We ran r2SCAN meta-GGA on a-In-Ga-Zn-O (In:Ga:Zn = 1:3:2) containing an O_i defect (charge state -1, bond lengths O–Ga 1.89 and 1.91 Å, O–Zn 2.06 Å) (remark: a learned potential made the glass; a lower form of another sort isn't counted) and found that its Bader charge of that O is -1.12 e.
We ran r2SCAN meta-GGA on interstitial O in amorphous Ga-Zn oxide (Ga:Zn = 1:5) (charge -1, with O bonded to Ga at 1.88 Å, Ga at 2.01 Å, Zn at 2.02 Å, Zn at 2.07 Å) (remark: a learned potential made the glass) and found that its Bader charge of that O is -1.30 e.